Calculated properties

According to r²SCAN with spin–orbit coupling, ordered Cs0.625Rb0.375F in R-3m has a valence spin splitting of 0.00 meV, a valence spin splitting coefficient α of 0.00 eV Å, a conduction spin splitting of 0.00 meV and a conduction spin splitting coefficient α of 0.00 eV Å.
At the r²SCAN with spin–orbit coupling level, TaCl4F in I-4 shows a valence spin splitting of 19 meV and a conduction spin splitting of 0.00 meV.